Relaxed structures from a DFT study of Ni substituting for Co at the Σ5 (310)[001] symmetric tilt grain boundary in fluorite CoSi2

They can include metastable forms and reference structures, such as a clean host or a free molecule. Learned potentials proposed many of the starting structures, and made any amorphous part.

A periodic cell (Co57NiSi116), relaxed in r2SCAN with the first 30 atoms held:
174
Lattice="10.6311 0 0 0 8.4046 0 0 0 24.8159" pbc="T T T"
Co 2.725 0.786 0.029
Si 3.656 7.072 0.006
Co 8.019 0.847 0.064
Si 0.061 6.964 0.959
Si 1.296 2.67 1.147
Si 9.299 2.707 1.142
Si 6.72 2.503 1.173
Si 3.938 2.69 1.153
Co 5.468 6.508 1.215
Co 7.831 4.404 1.833
Si 4.041 0.046 1.969
Si 6.635 0.032 1.978
Si 9.235 0.237 1.963
Si 1.421 0.259 1.953
Co 2.629 4.325 1.968
Co 8.079 4.057 22.852
Si 1.355 8.123 22.975
Si 9.35 8.109 22.986
Si 1.401 2.174 23.518
Si 9.254 2.189 23.509
Co 5.449 6.568 23.541
Si 6.733 2.352 23.583
Si 3.936 2.537 23.591
Co 0.077 6.292 23.7
Co 10.608 3.738 24.37
Si 6.377 4.64 24.621
Co 4.04 4.792 24.641
Si 8.87 5.306 24.746
Si 1.798 5.151 24.792
Si 7.248 7.15 24.793
Co 5.314 1.776 2.719
Co 10.606 1.854 2.804
Si 1.357 5.995 2.814
Si 9.257 6.001 2.775
Si 3.975 5.97 2.874
Si 6.678 6.008 3.003
Si 9.235 3.533 3.613
Co 2.655 7.719 3.632
Si 1.339 3.511 3.66
Si 3.983 3.474 3.666
Si 6.612 3.484 3.651
Co 8 7.727 3.669
Co 10.597 5.196 4.438
Si 1.315 0.99 4.491
Si 3.997 0.984 4.491
Si 6.622 0.979 4.503
Si 9.304 1.007 4.506
Co 5.303 5.149 4.559
Co 2.663 2.65 5.34
Co 7.945 2.669 5.318
Si 1.317 6.867 5.319
Si 3.978 6.864 5.338
Si 9.3 6.876 5.345
Si 6.635 6.876 5.368
Si 1.325 4.364 6.13
Si 9.283 4.359 6.144
Co 5.303 0.149 6.197
Co 10.622 0.148 6.17
Si 3.97 4.323 6.211
Si 6.641 4.338 6.221
Si 1.321 1.828 7.014
Si 9.278 1.834 7.018
Co 2.647 6.029 7.019
Co 7.97 6.042 7.027
Si 3.968 1.82 7.06
Si 6.638 1.829 7.054
Co 0.006 3.538 7.808
Si 1.323 7.715 7.82
Si 9.272 7.744 7.842
Co 5.312 3.516 7.923
Si 3.985 7.694 7.87
Si 6.617 7.696 7.893
Co 2.604 0.947 8.749
Si 1.292 5.24 8.676
Si 3.929 5.168 8.708
Si 6.699 5.165 8.705
Si 9.346 5.251 8.663
Co 7.952 0.972 8.766
Si 9.307 2.668 9.443
Si 1.297 2.688 9.503
Si 3.899 2.705 9.499
Si 6.663 2.749 9.645
Co 5.309 6.786 9.627
Co 10.624 7.047 9.556
Si 3.977 0.098 10.335
Si 6.597 0.093 10.374
Co 2.545 4.359 10.44
Co 8.165 4.369 10.374
Si 1.278 0.304 10.569
Si 9.275 0.291 10.567
Co 5.183 1.844 11.15
Si 1.369 6.223 11.104
Si 9.225 6.233 11.112
Si 6.687 5.876 11.184
Si 3.887 6.068 11.173
Co 10.557 2.122 11.291
Co 0.015 4.672 11.963
Co 6.579 3.618 12.243
Si 4.222 3.777 12.19
Si 1.763 3.107 12.345
Si 3.368 1.25 12.37
Si 7.007 1.329 12.402
Si 8.829 3.252 12.387
Co 7.911 7.614 12.443
Co 2.604 7.562 12.484
Si 10.568 1.442 13.363
Ni 5.179 1.868 13.623
Si 1.316 5.713 13.553
Si 6.689 5.709 13.561
Si 9.331 5.738 13.558
Si 3.904 5.894 13.578
Co 2.76 4.027 14.251
Co 8 4.08 14.378
Si 9.218 8.148 14.369
Si 1.379 8.171 14.378
Si 6.626 8.328 14.382
Si 3.974 8.353 14.388
Co 5.312 6.633 15.123
Si 1.363 2.41 15.182
Si 9.277 2.41 15.225
Co 0.015 6.557 15.22
Si 6.677 2.434 15.285
Si 3.925 2.414 15.397
Co 7.977 0.686 16.047
Si 1.384 4.88 16.031
Co 2.628 0.682 16.072
Si 4.01 4.925 16.053
Si 6.643 4.934 16.073
Si 9.289 4.895 16.072
Co 0.029 3.209 16.852
Co 5.322 3.248 16.941
Si 1.326 7.401 16.917
Si 4.006 7.428 16.914
Si 6.629 7.422 16.904
Si 9.312 7.415 16.909
Si 9.309 1.54 17.732
Co 2.687 5.738 17.73
Co 7.96 5.754 17.749
Si 1.329 1.53 17.752
Si 3.991 1.531 17.771
Si 6.65 1.541 17.75
Si 9.3 4.043 18.54
Si 1.345 4.051 18.555
Si 3.993 4.065 18.62
Si 6.648 4.079 18.61
Co 0.007 8.26 18.582
Co 5.323 8.26 18.605
Co 2.659 2.366 19.43
Co 7.976 2.381 19.43
Si 1.351 6.574 19.426
Si 9.303 6.581 19.424
Si 3.991 6.58 19.465
Si 6.659 6.59 19.468
Si 9.303 0.697 20.228
Co 10.618 4.872 20.216
Si 1.358 0.667 20.252
Si 4.01 0.713 20.301
Si 6.64 0.715 20.283
Co 5.315 4.89 20.327
Si 1.28 3.156 21.065
Si 3.925 3.243 21.109
Si 6.696 3.242 21.117
Si 9.331 3.174 21.086
Co 2.674 7.438 21.175
Co 8.026 7.466 21.161
Si 1.321 5.745 21.849
Si 6.73 5.708 21.897
Si 9.332 5.725 21.914
Co 0 1.366 21.961
Co 5.316 1.626 22.036
Si 3.963 5.659 22.055
Co 2.457 4.04 22.776
Si 4.029 8.316 22.783
Si 6.658 8.319 22.754

A periodic cell (Co57NiSi116), relaxed in r2SCAN with the first 30 atoms held:
174
Lattice="10.6311 0 0 0 8.4046 0 0 0 24.8159" pbc="T T T"
Co 2.725 0.786 0.029
Si 3.656 7.072 0.006
Co 8.019 0.847 0.064
Si 0.061 6.964 0.959
Si 1.296 2.67 1.147
Si 9.299 2.707 1.142
Si 6.72 2.503 1.173
Si 3.938 2.69 1.153
Co 5.468 6.508 1.215
Co 7.831 4.404 1.833
Si 4.041 0.046 1.969
Si 6.635 0.032 1.978
Si 9.235 0.237 1.963
Si 1.421 0.259 1.953
Co 2.629 4.325 1.968
Co 8.079 4.057 22.852
Si 1.355 8.123 22.975
Si 9.35 8.109 22.986
Si 1.401 2.174 23.518
Si 9.254 2.189 23.509
Co 5.449 6.568 23.541
Si 6.733 2.352 23.583
Si 3.936 2.537 23.591
Co 0.077 6.292 23.7
Co 10.608 3.738 24.37
Si 6.377 4.64 24.621
Co 4.04 4.792 24.641
Si 8.87 5.306 24.746
Si 1.798 5.151 24.792
Si 7.248 7.15 24.793
Co 5.315 1.775 2.719
Co 10.606 1.853 2.803
Si 1.357 5.994 2.813
Si 9.258 6 2.774
Si 3.975 5.968 2.873
Si 6.678 6.007 3.003
Si 9.234 3.531 3.613
Co 2.655 7.716 3.632
Si 1.34 3.509 3.66
Si 3.983 3.472 3.665
Si 6.613 3.482 3.651
Co 8.001 7.726 3.668
Co 10.597 5.192 4.437
Si 1.315 0.987 4.49
Si 3.998 0.981 4.49
Si 6.621 0.976 4.502
Si 9.305 1.005 4.505
Co 5.303 5.147 4.557
Co 2.664 2.646 5.339
Co 7.945 2.665 5.317
Si 1.319 6.862 5.318
Si 3.977 6.86 5.338
Si 9.3 6.872 5.343
Si 6.635 6.873 5.366
Si 1.324 4.359 6.128
Si 9.284 4.354 6.144
Co 5.303 0.144 6.196
Co 10.623 0.144 6.167
Si 3.972 4.318 6.208
Si 6.641 4.334 6.218
Si 1.323 1.821 7.013
Si 9.278 1.829 7.015
Co 2.649 6.021 7.019
Co 7.97 6.038 7.023
Si 3.967 1.813 7.058
Si 6.638 1.823 7.053
Co 0.009 3.53 7.808
Si 1.323 7.707 7.815
Si 9.273 7.738 7.839
Co 5.313 3.511 7.918
Si 3.987 7.687 7.871
Si 6.616 7.69 7.893
Co 2.602 0.937 8.748
Si 1.297 5.228 8.675
Si 3.931 5.159 8.707
Si 6.7 5.159 8.7
Si 9.347 5.243 8.656
Co 7.953 0.965 8.764
Si 9.308 2.658 9.441
Si 1.296 2.676 9.504
Si 3.901 2.692 9.49
Co 10.628 7.037 9.548
Si 6.661 2.74 9.644
Co 5.308 6.778 9.627
Si 3.969 0.086 10.341
Si 6.598 0.086 10.372
Co 2.552 4.342 10.445
Co 8.165 4.361 10.367
Si 1.278 0.291 10.567
Si 9.274 0.28 10.56
Co 5.18 1.833 11.137
Si 1.371 6.207 11.09
Si 9.225 6.224 11.095
Si 6.687 5.864 11.182
Si 3.894 6.049 11.175
Co 10.553 2.109 11.294
Co 0.015 4.67 11.981
Co 6.586 3.61 12.242
Si 4.245 3.758 12.219
Si 1.762 3.091 12.339
Si 3.38 1.245 12.385
Si 6.977 1.326 12.409
Si 8.824 3.242 12.378
Co 7.905 7.607 12.437
Co 2.604 7.546 12.473
Si 10.569 1.437 13.367
Si 1.343 5.699 13.533
Si 9.302 5.75 13.531
Co 5.167 1.877 13.623
Si 6.677 5.709 13.561
Si 3.913 5.899 13.581
Co 2.779 4.015 14.253
Si 9.176 8.172 14.345
Co 8.007 4.09 14.378
Si 1.415 8.195 14.357
Si 3.999 8.371 14.389
Si 6.578 8.361 14.378
Co 5.313 6.627 15.131
Si 1.37 2.404 15.184
Si 9.269 2.409 15.22
Ni 0.017 6.566 15.205
Si 6.652 2.443 15.277
Si 3.952 2.403 15.405
Co 7.974 0.685 16.039
Si 1.403 4.864 16.029
Co 2.627 0.678 16.073
Si 4.017 4.922 16.063
Si 6.641 4.932 16.078
Si 9.276 4.886 16.079
Co 0.028 3.22 16.842
Si 1.332 7.415 16.929
Si 4.01 7.431 16.914
Si 6.624 7.427 16.904
Si 9.3 7.43 16.918
Co 5.324 3.257 16.966
Si 6.65 1.544 17.746
Si 9.307 1.55 17.728
Co 2.673 5.746 17.721
Co 7.97 5.763 17.746
Si 1.328 1.54 17.751
Si 3.991 1.534 17.774
Si 9.302 4.046 18.544
Si 1.342 4.053 18.558
Si 3.984 4.076 18.626
Si 6.655 4.089 18.617
Co 0.004 8.264 18.573
Co 5.323 8.262 18.608
Co 2.656 2.37 19.431
Co 7.977 2.383 19.428
Si 1.347 6.578 19.43
Si 9.305 6.586 19.429
Si 3.986 6.582 19.462
Si 6.662 6.593 19.467
Si 1.354 0.668 20.25
Si 9.305 0.699 20.227
Co 10.618 4.874 20.217
Si 4.009 0.716 20.302
Si 6.64 0.718 20.283
Co 5.314 4.896 20.329
Si 1.279 3.158 21.068
Si 3.925 3.246 21.11
Si 6.694 3.244 21.116
Si 9.331 3.174 21.087
Co 2.672 7.44 21.174
Co 8.027 7.468 21.162
Si 1.321 5.745 21.851
Si 6.732 5.71 21.899
Si 9.332 5.726 21.916
Co -0.001 1.367 21.961
Co 5.316 1.628 22.036
Si 3.96 5.662 22.056
Co 2.457 4.04 22.777
Si 4.029 8.317 22.783
Si 6.657 8.32 22.754

A periodic cell (Co57NiSi116), relaxed in r2SCAN with the first 30 atoms held:
174
Lattice="10.6311 0 0 0 8.4046 0 0 0 24.8159" pbc="T T T"
Co 2.725 0.786 0.029
Si 3.656 7.072 0.006
Co 8.019 0.847 0.064
Si 0.061 6.964 0.959
Si 1.296 2.67 1.147
Si 9.299 2.707 1.142
Si 6.72 2.503 1.173
Si 3.938 2.69 1.153
Co 5.468 6.508 1.215
Co 7.831 4.404 1.833
Si 4.041 0.046 1.969
Si 6.635 0.032 1.978
Si 9.235 0.237 1.963
Si 1.421 0.259 1.953
Co 2.629 4.325 1.968
Co 8.079 4.057 22.852
Si 1.355 8.123 22.975
Si 9.35 8.109 22.986
Si 1.401 2.174 23.518
Si 9.254 2.189 23.509
Co 5.449 6.568 23.541
Si 6.733 2.352 23.583
Si 3.936 2.537 23.591
Co 0.077 6.292 23.7
Co 10.608 3.738 24.37
Si 6.377 4.64 24.621
Co 4.04 4.792 24.641
Si 8.87 5.306 24.746
Si 1.798 5.151 24.792
Si 7.248 7.15 24.793
Co 5.314 1.776 2.718
Co 10.606 1.854 2.802
Si 1.357 5.995 2.812
Si 9.257 6.002 2.775
Si 3.974 5.97 2.872
Si 6.678 6.008 3.002
Si 6.611 3.485 3.648
Si 9.236 3.534 3.611
Co 2.654 7.718 3.631
Si 1.338 3.511 3.659
Si 3.984 3.474 3.664
Co 7.999 7.728 3.668
Co 10.597 5.196 4.436
Si 1.316 0.99 4.487
Si 3.995 0.984 4.488
Si 6.62 0.979 4.501
Si 9.303 1.008 4.503
Co 5.302 5.15 4.555
Co 2.663 2.65 5.337
Co 7.945 2.671 5.313
Si 1.318 6.866 5.318
Si 3.976 6.864 5.337
Si 9.3 6.876 5.343
Si 6.634 6.877 5.365
Si 1.326 4.365 6.128
Si 9.284 4.359 6.143
Co 5.3 0.149 6.194
Co 10.623 0.149 6.163
Si 3.967 4.326 6.205
Si 6.641 4.34 6.216
Si 1.322 1.825 7.012
Si 6.632 1.834 7.044
Si 9.279 1.836 7.009
Co 2.648 6.03 7.021
Co 7.969 6.043 7.025
Si 3.965 1.82 7.058
Co 0.009 3.535 7.804
Si 1.318 7.713 7.817
Si 9.275 7.747 7.836
Co 5.307 3.524 7.913
Si 3.986 7.693 7.873
Si 6.613 7.695 7.884
Co 2.6 0.943 8.748
Co 7.946 0.979 8.747
Si 1.296 5.231 8.676
Si 3.932 5.171 8.709
Si 6.697 5.166 8.699
Si 9.345 5.243 8.657
Si 9.305 2.672 9.434
Si 1.291 2.68 9.507
Si 3.901 2.7 9.49
Co 10.626 7.033 9.546
Si 6.65 2.748 9.634
Co 5.314 6.791 9.637
Si 3.953 0.089 10.346
Si 6.576 0.132 10.335
Co 2.55 4.347 10.441
Co 8.16 4.362 10.372
Si 9.286 0.282 10.501
Si 1.28 0.287 10.565
Co 5.171 1.833 11.137
Si 1.36 6.202 11.103
Si 9.232 6.212 11.103
Si 6.67 5.845 11.185
Si 3.886 6.057 11.177
Co 10.538 2.094 11.287
Co 0.007 4.651 11.979
Co 6.574 3.613 12.237
Si 4.237 3.761 12.209
Si 1.752 3.089 12.326
Si 3.371 1.249 12.39
Si 6.967 1.334 12.408
Si 8.812 3.22 12.382
Co 2.595 7.551 12.475
Ni 7.922 7.598 12.468
Si 10.555 1.418 13.364
Co 5.157 1.877 13.626
Si 1.325 5.691 13.557
Si 6.66 5.675 13.564
Si 9.343 5.711 13.575
Si 3.898 5.895 13.582
Co 2.784 3.992 14.242
Co 7.997 4.075 14.377
Si 9.224 8.139 14.402
Si 1.393 8.163 14.382
Si 3.983 8.365 14.388
Si 6.575 8.382 14.399
Co 5.315 6.628 15.121
Si 1.364 2.393 15.186
Si 9.269 2.407 15.226
Co 0.026 6.543 15.226
Si 6.647 2.438 15.288
Si 3.951 2.397 15.414
Si 1.395 4.865 16.03
Co 2.629 0.675 16.083
Co 7.971 0.686 16.051
Si 4.013 4.918 16.058
Si 6.643 4.93 16.08
Si 9.287 4.888 16.076
Co 0.029 3.205 16.85
Si 1.326 7.396 16.923
Si 4.009 7.425 16.914
Si 6.627 7.42 16.906
Si 9.314 7.414 16.913
Co 5.322 3.258 16.971
Si 9.308 1.538 17.735
Co 2.687 5.736 17.729
Si 1.329 1.529 17.757
Si 3.992 1.53 17.779
Si 6.647 1.543 17.753
Co 7.963 5.755 17.752
Si 9.302 4.041 18.541
Si 1.344 4.048 18.555
Si 3.987 4.068 18.634
Si 6.654 4.084 18.623
Co 0.007 8.259 18.584
Co 5.324 8.257 18.609
Co 2.658 2.365 19.436
Co 7.977 2.38 19.431
Si 1.351 6.572 19.427
Si 9.305 6.581 19.426
Si 3.99 6.579 19.467
Si 6.661 6.589 19.472
Si 9.304 0.697 20.23
Co 10.619 4.871 20.216
Si 1.357 0.665 20.256
Si 4.01 0.711 20.304
Si 6.641 0.715 20.285
Co 5.314 4.893 20.335
Si 1.279 3.157 21.068
Si 3.925 3.244 21.114
Si 6.696 3.242 21.119
Si 9.331 3.173 21.087
Co 2.674 7.436 21.177
Co 8.028 7.465 21.163
Si 1.32 5.743 21.85
Si 6.732 5.709 21.901
Si 9.334 5.724 21.915
Co -0.001 1.367 21.962
Co 5.316 1.626 22.037
Si 3.96 5.659 22.059
Co 2.455 4.04 22.778
Si 4.029 8.316 22.784
Si 6.658 8.319 22.755

A periodic cell (Co57NiSi116), relaxed in r2SCAN with the first 30 atoms held:
174
Lattice="10.6311 0 0 0 8.4046 0 0 0 24.8159" pbc="T T T"
Co 2.725 0.786 0.029
Si 3.656 7.072 0.006
Co 8.019 0.847 0.064
Si 0.061 6.964 0.959
Si 1.296 2.67 1.147
Si 9.299 2.707 1.142
Si 6.72 2.503 1.173
Si 3.938 2.69 1.153
Co 5.468 6.508 1.215
Co 7.831 4.404 1.833
Si 4.041 0.046 1.969
Si 6.635 0.032 1.978
Si 9.235 0.237 1.963
Si 1.421 0.259 1.953
Co 2.629 4.325 1.968
Co 8.079 4.057 22.852
Si 1.355 8.123 22.975
Si 9.35 8.109 22.986
Si 1.401 2.174 23.518
Si 9.254 2.189 23.509
Co 5.449 6.568 23.541
Si 6.733 2.352 23.583
Si 3.936 2.537 23.591
Co 0.077 6.292 23.7
Co 10.608 3.738 24.37
Si 6.377 4.64 24.621
Co 4.04 4.792 24.641
Si 8.87 5.306 24.746
Si 1.798 5.151 24.792
Si 7.248 7.15 24.793
Co 5.314 1.773 2.723
Co 10.605 1.85 2.805
Si 1.347 5.983 2.824
Si 9.265 5.991 2.784
Si 3.97 5.967 2.866
Si 6.681 6.004 2.996
Si 9.236 3.524 3.614
Co 2.645 7.712 3.628
Si 1.337 3.502 3.658
Si 3.973 3.461 3.668
Si 6.62 3.472 3.654
Co 8.007 7.721 3.664
Si 1.302 0.97 4.499
Si 3.985 0.978 4.488
Si 6.63 0.97 4.499
Si 9.317 0.987 4.514
Co 5.3 5.135 4.54
Co 10.597 5.172 4.463
Co 2.636 2.637 5.347
Co 7.967 2.652 5.326
Si 1.313 6.857 5.325
Si 3.974 6.85 5.32
Si 6.629 6.866 5.343
Si 9.305 6.867 5.344
Co 5.301 0.129 6.172
Co 10.621 0.13 6.202
Si 1.304 4.333 6.163
Si 3.964 4.308 6.186
Si 6.644 4.322 6.193
Si 9.294 4.331 6.171
Si 1.314 1.806 7.034
Si 3.964 1.784 7.039
Si 6.641 1.795 7.043
Si 9.278 1.808 7.041
Co 2.652 6.017 7.001
Co 7.955 6.038 6.992
Co 5.311 3.488 7.866
Co 10.63 3.514 7.92
Si 1.29 7.669 7.883
Si 3.999 7.661 7.853
Si 6.598 7.665 7.874
Si 9.299 7.698 7.895
Si 1.379 5.21 8.642
Si 9.262 5.24 8.604
Co 2.627 0.882 8.723
Si 3.955 5.135 8.682
Si 6.658 5.151 8.663
Co 7.931 0.905 8.753
Si 1.375 2.564 9.513
Si 3.94 2.644 9.455
Si 9.222 2.562 9.483
Si 6.637 2.702 9.6
Co 5.295 6.769 9.615
Co 10.623 6.851 9.643
Si 3.969 0.07 10.349
Co 8.099 4.356 10.308
Si 6.59 0.058 10.38
Co 2.609 4.289 10.417
Ni 0.01 4.374 10.383
Si 1.293 0.18 10.535
Si 9.267 0.197 10.549
Co 5.196 1.823 11.137
Si 6.665 5.86 11.174
Si 3.896 6.026 11.162
Si 1.384 6.08 11.219
Si 9.188 6.137 11.206
Co 10.575 2.049 11.255
Si 4.27 3.759 12.235
Si 1.785 3.066 12.284
Si 8.893 3.36 12.265
Co 6.605 3.597 12.261
Si 3.387 1.248 12.385
Si 6.998 1.339 12.402
Co 7.88 7.644 12.441
Co 2.632 7.553 12.458
Si 10.585 1.481 13.353
Co 5.184 1.862 13.616
Si 6.681 5.718 13.562
Si 1.359 5.813 13.591
Si 3.92 5.899 13.583
Si 9.284 5.865 13.569
Co 2.695 4.045 14.216
Co 8.092 4.11 14.315
Si 1.417 8.244 14.36
Si 9.182 8.239 14.364
Si 4.003 8.385 14.398
Si 6.58 8.382 14.39
Co 5.317 6.633 15.129
Si 1.357 2.428 15.199
Si 9.295 2.431 15.232
Si 6.671 2.498 15.234
Co 0.016 6.617 15.195
Si 3.946 2.45 15.371
Co 7.962 0.737 16.049
Si 1.365 4.912 16.038
Si 3.992 4.943 16.044
Si 6.673 4.949 16.049
Co 2.642 0.715 16.079
Si 9.312 4.931 16.067
Co 0.03 3.238 16.866
Co 5.328 3.295 16.932
Si 1.325 7.439 16.912
Si 4.014 7.453 16.912
Si 6.628 7.452 16.896
Si 9.309 7.458 16.9
Si 6.641 1.581 17.741
Si 9.306 1.569 17.733
Co 2.678 5.769 17.721
Co 7.97 5.783 17.734
Si 1.334 1.557 17.755
Si 4.004 1.568 17.759
Si 9.297 4.07 18.543
Si 1.352 4.076 18.559
Si 3.991 4.094 18.614
Si 6.654 4.109 18.604
Co 0.005 8.285 18.577
Co 5.327 8.286 18.605
Co 2.668 2.388 19.429
Co 7.971 2.405 19.43
Si 1.346 6.595 19.424
Si 9.309 6.6 19.418
Si 3.992 6.602 19.457
Si 6.663 6.609 19.46
Si 1.362 0.685 20.246
Si 9.299 0.716 20.223
Co 10.62 4.888 20.219
Si 4.011 0.729 20.3
Si 6.643 0.732 20.281
Co 5.316 4.912 20.325
Si 1.281 3.168 21.066
Si 9.333 3.185 21.086
Si 3.932 3.259 21.11
Si 6.69 3.257 21.117
Co 2.675 7.45 21.172
Co 8.031 7.477 21.158
Si 1.325 5.754 21.849
Si 6.735 5.72 21.896
Si 9.331 5.732 21.915
Co 0 1.371 21.959
Co 5.317 1.633 22.036
Si 3.959 5.67 22.053
Co 2.457 4.044 22.777
Si 4.031 8.321 22.784
Si 6.657 8.322 22.752

A slab (Co57NiSi116, net moment 0.9 μB), relaxed in r2SCAN with the first 30 atoms held:
174
Lattice="10.6311 0 0 0 8.4046 0 0 0 37.41" pbc="T T F"
Co 8.067 4.074 16.045
Si 1.344 8.139 16.164
Si 9.346 8.125 16.172
Si 1.404 2.187 16.713
Si 9.239 2.201 16.705
Co 5.44 6.574 16.734
Si 6.723 2.365 16.77
Si 3.931 2.54 16.78
Co 0.066 6.302 16.896
Co 10.599 3.744 17.556
Si 6.369 4.648 17.812
Co 4.032 4.795 17.834
Si 8.862 5.316 17.937
Co 2.718 0.79 18.036
Si 1.79 5.16 17.973
Si 3.649 7.077 18.015
Si 7.239 7.159 17.986
Co 8.003 0.861 18.071
Si 0.05 6.97 18.975
Si 9.291 2.719 19.149
Si 6.713 2.516 19.182
Si 1.285 2.681 19.154
Si 3.923 2.696 19.159
Co 5.461 6.512 19.225
Co 7.825 4.416 19.842
Si 6.624 0.042 19.986
Si 4.031 0.055 19.976
Si 9.226 0.244 19.969
Si 1.411 0.268 19.961
Co 2.617 4.339 19.97
Si 10.588 1.433 6.475
Si 9.37 5.675 6.827
Si 3.907 5.782 6.801
Si 1.228 5.724 6.864
Co 2.653 4.131 7.607
Ni 5.261 4.073 7.635
Co 7.955 4.07 7.597
Si 4.052 8.128 7.609
Si 1.31 8.167 7.567
Si 9.195 8.158 7.555
Si 6.641 8.246 7.688
Si 1.295 2.405 8.376
Si 3.916 2.41 8.38
Si 6.657 2.356 8.358
Si 9.296 2.422 8.402
Co 5.384 6.503 8.396
Co 10.583 6.624 8.545
Co 2.717 0.674 9.114
Co 7.957 0.732 9.267
Si 1.317 4.922 9.288
Si 3.911 4.941 9.342
Si 6.741 4.924 9.283
Si 9.29 4.888 9.265
Co 5.301 3.247 10.046
Co 0.011 3.218 10.079
Si 4.032 7.413 10.081
Si 6.653 7.424 10.116
Si 1.352 7.465 10.112
Si 9.281 7.483 10.156
Si 1.361 1.534 10.871
Si 3.99 1.547 10.892
Si 6.629 1.583 10.939
Si 9.309 1.56 10.935
Co 2.665 5.796 10.972
Co 7.984 5.765 10.97
Si 1.341 4.071 11.767
Si 3.991 4.071 11.78
Si 6.629 4.076 11.764
Si 9.302 4.054 11.759
Co 0.031 8.296 11.79
Co 5.314 8.28 11.775
Co 2.669 2.367 12.577
Co 7.958 2.398 12.617
Si 9.319 6.613 12.638
Si 1.341 6.603 12.655
Si 3.992 6.602 12.684
Si 6.655 6.606 12.661
Si 9.299 0.721 13.423
Co 10.619 4.893 13.428
Si 1.368 0.691 13.455
Si 4.012 0.727 13.479
Si 6.626 0.731 13.47
Co 5.312 4.893 13.486
Si 1.287 3.164 14.237
Si 3.924 3.249 14.281
Si 9.321 3.192 14.277
Si 6.687 3.258 14.305
Co 8.015 7.488 14.347
Co 2.678 7.463 14.38
Si 6.715 5.722 15.079
Si 9.317 5.746 15.11
Si 1.331 5.763 15.061
Co 10.624 1.396 15.156
Co 5.31 1.637 15.222
Si 3.965 5.671 15.229
Si 6.649 8.329 15.946
Co 2.465 4.043 15.953
Si 4.027 8.333 15.985
Co 5.304 1.787 20.726
Co 10.595 1.866 20.807
Si 1.343 6.003 20.831
Si 9.252 6.01 20.798
Si 3.96 5.981 20.88
Si 6.672 6.018 21.014
Si 9.229 3.545 21.624
Co 2.645 7.727 21.643
Si 1.321 3.53 21.663
Si 3.979 3.489 21.664
Si 6.601 3.497 21.659
Co 7.99 7.737 21.681
Si 1.309 1.005 22.491
Si 3.985 0.997 22.503
Si 6.614 0.993 22.51
Si 9.291 1.024 22.507
Co 10.588 5.202 22.469
Co 5.29 5.163 22.565
Co 2.651 2.676 23.327
Co 7.937 2.689 23.323
Si 1.319 6.869 23.339
Si 3.961 6.873 23.354
Si 6.624 6.886 23.379
Si 9.28 6.877 23.367
Co 5.294 0.154 24.202
Co 10.617 0.159 24.159
Si 3.959 4.335 24.22
Si 6.621 4.341 24.231
Si 1.303 4.363 24.171
Si 9.281 4.356 24.18
Si 1.31 1.842 24.989
Si 9.273 1.842 25.01
Si 3.982 1.856 25.027
Si 6.615 1.854 25.036
Co 7.934 6.031 25.048
Co 2.648 6.024 25.055
Si 1.357 7.762 25.808
Si 9.239 7.756 25.817
Co 5.294 3.548 25.936
Co 10.622 3.507 25.879
Si 3.974 7.72 25.892
Si 6.587 7.698 25.916
Co 2.644 1.032 26.69
Co 7.926 0.999 26.707
Si 1.308 5.204 26.722
Si 9.294 5.203 26.677
Si 3.903 5.182 26.777
Si 6.67 5.193 26.771
Co 10.626 6.97 27.404
Si 9.303 2.638 27.536
Si 1.285 2.66 27.563
Si 3.955 2.695 27.564
Si 6.651 2.715 27.61
Co 5.243 6.833 27.667
Si 1.265 0.209 28.344
Si 6.637 0.119 28.397
Si 3.933 0.202 28.386
Si 9.239 0.171 28.419
Co 8.12 4.362 28.449
Co 2.523 4.349 28.566
Si 9.393 6.15 29.029
Si 1.229 6.142 29.167
Co 5.306 1.803 29.269
Co 10.579 1.843 29.301
Si 6.544 5.894 29.252
Si 3.79 6.161 29.254
Si 4.2 3.63 29.944
Co 10.583 4.326 30.049
Co 2.517 7.827 30.047
Si 8.76 2.903 30.142
Co 7.923 7.54 30.075
Si 1.773 2.868 30.15
Co 6.561 3.641 30.226
Si 6.991 1.158 30.643
Si 3.638 1.24 30.691
Si 8.256 5.233 30.916
